With DD-PBE0 on HSE06 geometries, we obtain for substitutional Sr on the Zr site complexed with substitutional Nb on the Zr site (Sr_Zr–Nb_Zr) in monoclinic zirconia (P2_1/c, monoclinic) (charge -2, spin 1/2, about C1 symmetry, nucleus: Zr with 7 O at 2.06 to 2.27 Å, 3.41 Å from the atom with the most spin) (remark: not checked against measurements) a ⁹¹Zr quadrupole coupling constant CQ of -23.3 MHz.